Simulation summary

With DFT-r2SCAN, we obtain for the SnPbPd(2 1 0) surface (Cmce) a surface energy σ of 0.56 J/m2.

With RPBE, we obtain for the ZnMg4La(10-10) surface (P-6m2) an energy of nitrogen adsorption with the revised Perdew–Burke–Ernzerhof (RPBE) functional of -2.02 eV.

Calculations on the Be4Cu6ThY(0001) surface (P6/mmm) with DFT-r2SCAN yield a surface energy σ of 1.66 J/m2.

With DFT-HSE06, we obtain for In2MgCu2S5 (Cm) a volume per atom of 21.8 Å^3/atom.

With r²SCAN+rVV10, we obtain for the ordered GeTe0.5Se0.5(0 1 0) surface (Pmc2_1) a surface energy σ of 0.31 J/m2.

Calculations on Fe2VSi (Fm-3m) with r²SCAN, by a search for non-collinear orders yield a total magnetization from a noncollinear calculation of 0.00 μB per formula unit.

With DFT-r2SCAN, we obtain for PbPd6Mn3 (P4/mmm) an incompressibility of 141 GPa.

Calculations on calcium incorporated on the potassium sublattice in Au2KCs3Br2 (P4/mmm) with derived from the study of a defect (r²SCAN+rVV10, against HSE06's band edges) yield an ionized donor formation energy with the Fermi level at the conduction band minimum of 0.62 eV.

With DFT-r2SCAN, we obtain for Be2Zn2Se3S (Pmn2_1) a volume per atom of 19.1 Å^3/atom.

Calculations on the Ti2O2N(0001) surface (P-3m1) with DFT-r2SCAN yield a surface energy σ of 0.06 J/m2.

Calculations on LiF (Pnma) with TDDFT on the F centre (PBE0, in an embedded cluster) yield a TDDFT mean energy of the F-centre absorption band of 4.05 eV, a TD-DFT energy of the lowest component of the F-centre absorption band of 3.71 eV and a F-center band splitting (TDDFT) of 0.58 eV.

Calculations on scandium orthotantalate (ScTaO4) (P2_1/c) with r²SCAN+rVV10 yield a volume per atom of 11.8 Å^3/atom.